Compound, Case, Theory, Remark, log10 of the zero-point-energy-corrected forward reaction frequency in Hz (s⁻¹) at 125 °C, log10 of the zero-point-energy-corrected forward reaction frequency in Hz (s⁻¹) at 400 °C, Common logarithm of the zero-point-corrected back-reaction rate in s⁻¹ at 125 °C, Common logarithm of the zero-point-corrected back-reaction rate in s⁻¹ at 400 °C
O vacancy near the interface of SiO2-on-Si(001) (structure model 2), "0.3 Å into the amorphous SiO2 from interface 1, total charge +1, reaction: among the atoms of Si-H-Si, a step that breaks Si-H and forms Si-Si and O-H", HISS + transition-state theory with a kT/h prefactor, one path at one site in one model; a more direct path may be much lower; not checked against measurements, -21.3, -7.1, -7.2, 1.2